Simulation summary

With GGA-PBE, we obtain for a sheet of Sb4SeS5 an electron affinity χ of 5.21 eV.